compound & space group & case & functional & remark & result & observed \\
\hline
Ba2NiRh & R3m, #160 & - & r2SCAN & the magnetic order is undecided & net moment 0.16 μB/atom & - \\
nevskite (BiSe) & P-3m1, #164 & - & r²SCAN+D4 & - & net moment 0.00 μB/atom & - \\
KAlTe2 & C2/c, #15 & - & G0W0@r²SCAN & - & calculated band gap by G0W0 3.68 eV & - \\
Fe2Co5Ni5 & C2/m & - & r2SCAN & - & spin polarisation of the current, negative for the minority spin 76 %; lowest plasma frequency of any direction 5.64 eV; highest plasma frequency of any direction 6.33 eV; resistivity times mean free path 9.6 10⁻¹⁶ Ω m²; resistivity times mean free path, along the best axis 7.9 10⁻¹⁶ Ω m²; resistivity times mean free path, along the worst axis 12.2 10⁻¹⁶ Ω m² & - \\
Zr4O & R-3 & - & PBEsol & - & shear modulus 57 GPa; Young's modulus 150 GPa & - \\
Zn2SiTe4 & I-42m, #121 & - & r²SCAN+rVV10 & - & energy of formation -0.33 eV/atom & - \\
Mg2(BO3)F & Pnma, #62 & - & HSE06 & - & calculated band gap 6.54 eV & - \\
ZrNbCo4 & F-43m, #216 & - & r2SCAN & - & bulk modulus 186 GPa & - \\
AgIn3Sb2Te2 & Cmm2, #35 & (001)-oriented surface & r²SCAN+rVV10 & - & surface energy 0.50 J/m2 & - \\
Mg2Sn2As3P & C2, #5 & - & r²SCAN+rVV10 & - & hole mass in the heaviest direction 1.28 mₑ; holes' distance to the next band at their edge 0.11 eV; holes' least distance to the next band, among the states near their edge 0.04 eV; distance from the holes' edge to the other spin's 0.00 eV & - \\
Fe3CoB4 & Pm, #6 & - & r2SCAN & - & density 7.03 g/cm³; energy above competing phases 30 meV/atom; cohesive energy 5.68 eV/atom; states at Fermi level 0.41 per eV per atom & - \\
VNi6Ge & P4/mmm & - & r2SCAN & - & shear modulus 76 GPa; Young's modulus 204 GPa & - \\
Cu2HgSnSe2S2 & C2, #5 & interstitial magnesium atom (Mg_i) & the study of a defect (r²SCAN, against HSE06's band edges) & - & defect's formation energy in mid-gap, under the growth that favours it 1.54 eV; interstitial's formation energy in mid-gap, from its element -1.12 eV & - \\
LaYO2 & R-3m, #166 & (10-11)-oriented surface & r2SCAN & - & surface energy 0.84 J/m2 & - \\
τ-MnAl & P4/mmm & - & r2SCAN & - & density 4.90 g/cm³; energy above competing phases -66 meV/atom; cohesive energy 3.74 eV/atom; states at Fermi level 0.36 per eV per atom & MnAl (τ (L1_0), P4/mmm): density = 5.2 g/cm³ \\
In24GeSi23O72 & P312, #149 & - & r2SCAN & - & volume 13.4 Å³/atom & - \\
AgTa3O8 & P2_1/c, #14 & - & HSE06 & - & calculated least direct gap 3.88 eV; calculated band gap with spin-orbit coupling 3.71 eV & - \\
HgGa4As4S & R3m, #160 & - & r2SCAN & - & electronic permittivity by r2SCAN 11.24 & - \\
Ba4FeTaO8 & Cmmm, #65 & - & r²SCAN (on a learned potential's structures, which DFT didn't relax again where its forces were small, with any size correction from that potential's own relaxations) & here with no correction for the supercell's size & migration barrier for O by vacancies along the easiest path 1.13 eV & - \\
Zr2O & P312, #149 & - & PBEsol & - & shear modulus 85 GPa; Young's modulus 218 GPa & - \\
breithauptite (NiSb) & P63/mmc & (21-31) surface, no spin & r2SCAN & - & work function 4.63 eV & - \\
Y2Ge2O7 & P2_1/c, #14 & - & HSE06 & - & calculated least direct gap 5.81 eV & - \\
Hf5N2 & C2/c & (112) surface & r2SCAN & - & work function 3.95 eV & - \\
Li2CuCoO4 & Imma & - & r2SCAN & - & volume 8.2 Å³/atom & - \\